| formula | system | theory | remark | valence band maximum below the vacuum level [eV] |
|---|---|---|---|---|
| PbSe | freestanding sheet, -1.2% in-plane biaxial strain | PBE | - | 4.36 |
| Al2SeS | sheet, +2% biaxial strain in its plane | LDA | - | 5.99 |
| In<sub>2</sub>Ga<sub>2</sub>SSe<sub>3</sub> | freestanding sheet | PBE+D3(BJ) | doubtful | 6.11 |
| HfSe<sub>2</sub> | freestanding sheet, +0.8% in-plane biaxial strain | HSE06@PBE | - | 5.96 |
| ZrNBr | freestanding sheet, +1% in-plane biaxial strain | HSE06 | - | 6.95 |
| AgBiPCl | freestanding sheet, +1% in-plane biaxial strain | HSEsol | doubtful | 4.60 |
| Ca<sub>2</sub>SnSe<sub>6</sub>O | freestanding sheet | PBE+D3 | doubtful | 6.02 |
| CuInP2Se6 | sheet, -2% uniaxial strain along a shortest lattice vector | PBEsol | doubtful: the cell may not be fully relaxed | 4.95 |
| As<sub>2</sub>Te<sub>3</sub> | freestanding sheet, +2.4% in-plane biaxial strain | r2SCAN | - | 5.03 |
| ordered W<sub>0.5</sub>Mo<sub>0.5</sub>S<sub>2</sub> | freestanding sheet, +4% in-plane biaxial strain | PBEsol | - | 5.67 |
| RuMnCl<sub>6</sub> | freestanding sheet | RPBE | doubtful | 5.98 |
| GeBiSbTe4 | sheet, +2% biaxial strain in its plane | PBE | doubtful | 4.77 |
| Sb<sub>2</sub>Se<sub>3</sub> | freestanding sheet | revPBE+D3(BJ) | - | 5.03 |
| SnZrSSe3 | sheet | HSE06 | - | 6.49 |
| Mo2SSe3 | sheet, +1.6% uniaxial strain along a shortest lattice vector | HSE06@PBE | doubtful | 5.41 |
| CrBr<sub>3</sub> | freestanding sheet | PBEsol | - | 6.11 |
| AsSbSe<sub>2</sub>Te | freestanding sheet | r2SCAN | doubtful | 5.68 |
| Sb2Te3 | sheet | optB88-vdW | - | 5.23 |
| BiCl<sub>3</sub> | freestanding sheet, -0.8% in-plane uniaxial strain perpendicular to the shortest lattice vector | PBE | - | 7.78 |
| ordered W<sub>0.5</sub>Mo<sub>0.5</sub>Se<sub>2</sub> | freestanding sheet, keeping the WMoS<sub>4</sub> lattice | HSE06@PBE | - | 5.20 |
| ordered GeS<sub>0.5</sub>Se<sub>0.5</sub> | freestanding sheet | PBE+SOC | - | 4.74 |
| WMoSe<sub>3</sub>Te | freestanding sheet | HSE03 | doubtful | 5.55 |
| LaTe<sub>2</sub>I<sub>2</sub> | freestanding sheet, keeping the HfTe<sub>2</sub>I<sub>2</sub> lattice | r2SCAN+SOC | - | 5.62 |
| In4TeSSe2 | free-standing 2D crystal | HSE06@PBE | doubtful | 6.19 |
| AlBN<sub>2</sub> | freestanding sheet | r2SCAN | - | 5.53 |
| PtS<sub>2</sub> | freestanding sheet, keeping the PtSe<sub>2</sub> lattice | PBEsol | - | 6.22 |
| GaTe | sheet, +2.4% biaxial strain in its plane | PBEsol | - | 5.26 |
| SnO<sub>2</sub> | freestanding sheet | HSE06 | - | 9.63 |
| ordered SnS<sub>1.5</sub>Se<sub>0.5</sub> | freestanding sheet | PBE0@PBE | doubtful | 7.10 |
| CaBr<sub>2</sub> | freestanding sheet, keeping the PbBr<sub>2</sub> lattice | RPBE | - | 7.36 |
| ordered SnS<sub>0.5</sub>Se<sub>1.5</sub> | freestanding sheet | PBEsol | - | 6.08 |
| Hf2TiS6 | sheet, -0.5% biaxial strain in its plane | PBEsol | - | 6.05 |